- Ag2InPr (space group Fm-3m), (110) face: BEEF-vdW, on RPBE's structures energy of adsorption E_ad of oxygen at the BEEF-vdW level -2.06 eV, OOH adsorption energy (BEEF-vdW) 1.95 eV, ΔE_O* − ΔE_OOH* (BEEF-vdW) -4.01 eV